Computed values

compound  symmetry  functional  bulk modulus B [GPa]
NaGdPd2F8  #97  r²SCAN  72
W3Si4  #139  r²SCAN  248